DFT results

Q: What does r2SCAN give for LiSbS2 in R-3?
A: The theoretical E_P at the smallest direct gap is 0.29 eV.

Task: estimate the r2SCAN+rVV10 result for In3PTe3 in Pmn21.
Answer: theoretical E_P at the smallest direct gap 0.84 eV and theoretical offset of the absorption edge above E_g 0.84 eV

Q: What does r2SCAN give for melilite-type Ba2MgGe2O7 (gap: HSE06, wavelength: 193, thickness: 500)?
A: The theoretical E_P at the smallest direct gap is 0.44 eV.

Task: estimate the r2SCAN result for wurtzite indium phosphide.
Answer: theoretical E_P at the smallest direct gap 8.29 eV

Task: estimate the r2SCAN result for Mg2Hg2TeSe3 in C2 (gap: HSE06, wavelength: 1064, thickness: 500).
Answer: theoretical E_P at the smallest direct gap 2.95 eV

Task: estimate the r2SCAN+rVV10 result for HfH2Te in R3m (gap: HSE06, wavelength: 1550, thickness: 500).
Answer: theoretical E_P at the smallest direct gap 3.28 eV

Q: What does r2SCAN+rVV10 give for double perovskite NiMnIn2O6?
A: The theoretical E_P at the smallest direct gap is 0.02 eV.

Task: estimate the r2SCAN+rVV10 result for MgHg2CdTe4 in I-42m.
Answer: theoretical E_P at the smallest direct gap 7.02 eV

Task: estimate the r2SCAN result for Ba2SeO5 in Pnma.
Answer: theoretical E_P at the smallest direct gap 0.00 eV

Q: What does r2SCAN+U give for Cu3Co3Te2O12 in I213?
A: The theoretical E_P at the smallest direct gap is 0.00 eV, the theoretical offset of the absorption edge above E_g is 0.12 eV, the birefringence (λ = 589 nm) is 0.100 and the n(589 nm) is 2.34.

Task: estimate the r2SCAN result for orthorhombic lanthanum gallate in Pnma.
Answer: theoretical E_P at the smallest direct gap 2.29 eV

Task: estimate the r2SCAN result for Ga8SbAs7 in F-43m.
Answer: theoretical E_P at the smallest direct gap 11.05 eV

Q: What does r2SCAN give for wurtzite-derived Mg2SbN3 (gap: HSE06, wavelength: 775, thickness: 500)?
A: The theoretical E_P at the smallest direct gap is 3.08 eV.

Q: What does r2SCAN give for Al8GeO14 in Pmc21?
A: The theoretical E_P at the smallest direct gap is 0.00 eV.

Task: estimate the r2SCAN+rVV10 result for MgHg2Cd2Te5 in I-4m2.
Answer: theoretical E_P at the smallest direct gap 6.22 eV

Task: estimate the r2SCAN+rVV10 result for half-Heusler ZrNiSn in F-43m.
Answer: theoretical E_P at the smallest direct gap 1.30 eV

Q: What does r2SCAN give for Y3GaO6 in Cmc21?
A: The theoretical E_P at the smallest direct gap is 0.99 eV.

Task: estimate the r2SCAN+U result for GdFeO3-type TbVO3 (remark: 4f levels left out).
Answer: theoretical E_P at the smallest direct gap 0.00 eV, theoretical offset of the absorption edge above E_g 0.23 eV, birefringence (λ = 589 nm) 0.800 and n(589 nm) 2.12

Task: estimate the r2SCAN result for delafossite LaCuO2 in R-3m.
Answer: theoretical E_P at the smallest direct gap 0.21 eV

Q: What does r2SCAN+U give for MnPtTeO6 in P-31c (gap: HSE06, wavelength: 589, thickness: 200)?
A: The theoretical E_P at the smallest direct gap is 0.00 eV.

Task: estimate the r2SCAN result for orthorhombic indium molybdate.
Answer: theoretical E_P at the smallest direct gap 0.01 eV

Task: estimate the r2SCAN+rVV10 result for Al2SiTe in C2/m.
Answer: theoretical E_P at the smallest direct gap 0.00 eV

Q: What does r2SCAN+U give for beta-copper tetraborate?
A: The theoretical E_P at the smallest direct gap is 0.01 eV, the theoretical offset of the absorption edge above E_g is 0.20 eV, the birefringence (λ = 589 nm) is 0.164 and the n(589 nm) is 1.89.

Task: estimate the r2SCAN+rVV10 result for orthorhombic distrontium silicide.
Answer: theoretical E_P at the smallest direct gap 1.68 eV